Compound; Symmetry; System; Theory; Remark; Result
Mg14CuAl; P-6m2; neutral Al-on-Mg antisite (next to 1 Al, 1 Cu and 10 Mg), 48-atom cell, from the pure elements; LDA; doubtful: it includes the strain energy of another functional's geometry; ΔEf 0.25 eV
ZrBrCl; -; Cl-site Se (Se_Cl) in a sheet, 25% Se doping; HSE06; doubtful; calculated largest energy gap near the Fermi level 0.644 eV
tetragonal Au6NiPd; I4/mmm, #139; (100) face, 8.1 Å thick; HISS; doubtful: it includes the strain energy of another functional's geometry; surface energy γ 1.17 J m-2
tetragonal ZnHg2Te3; I-4m2, #119; (100) face, 9.0 Å thick; HSE06; -; surface energy γ 0.16 J m-2